Computed values

alpha-quartz SiO2 in P3221, defect pair of Si-site Zr and a Cu interstitial, charge +2, spin 1/2, about C1 symmetry, nucleus: Si with 4 O at 1.59 to 1.66 Å, 2.82 Å from the atom with the most spin by PBEsol on HSE06 geometries (remark: the isotropic part lacks core polarization) -> ²⁹Si a_iso 4.09 MHz, b(²⁹Si) (A∥ = a + 2b) -0.57 MHz